HSE03 gives the MgLu2TiO6(010) surface (space group P2_1/c, no. 14) (11.1 Å slab) a VBM depth below vacuum of 6.94 eV.
GGA-PBEsol gives a film, in (10-10) orientation, of Rb2NaRhBr6 (around 13 Å in thickness, indices relative to the ordered structure's axes) a VBM depth below vacuum of 5.20 eV.
HSEsol predicts that the Cs2NaCrF6(110) surface (space group Fm-3m, no. 225) (12.2 Å slab) has a VBM depth below vacuum of 6.62 eV.
DFT-LDA predicts that a two-dimensional structure of SnGeBi4Te8 (space group P2/m, no. 10) (2-layer-thick film) has a VBM depth below vacuum of 5.15 eV.
rVV10 predicts that a sheet of Mo5Se8Te2 (space group Cm) (2 layers) has a VBM depth below vacuum of 5.11 eV.
r2SCAN+D4 gives the (010) surface of Ag2SiSeTe2 (space group Cmc21) (11.1 Å film) a VBM depth below vacuum of 5.23 eV.
HSE06 hybrid DFT predicts that the (100) surface of InGa3Al2N6 (space group C2) (4.8 Å film) has a VBM depth below vacuum of 6.23 eV.
GGA-PBEsol predicts that a (110)-oriented surface of sodium peroxide (NaO) (space group Cmce, no. 64) (4.3 Å slab) has a VBM depth below vacuum of 3.08 eV.
HSE06 hybrid DFT gives the (010) surface of Mg2SSe (space group Pmmn) (16.0 Å film) a VBM depth below vacuum of 5.57 eV.
GGA-PBEsol gives the Ba2CaS3(001) surface (space group Immm, no. 71) (13.0 Å slab) a VBM depth below vacuum of 3.56 eV.
r2SCAN meta-GGA gives the (11-20) surface of KNaGe2As2 (space group P3m1) (7.6 Å film) a VBM depth below vacuum of 3.19 eV.
HSE06 hybrid DFT gives the (100) surface of AuAsO4 (space group I-4) (12.1 Å film) a VBM depth below vacuum of 9.09 eV.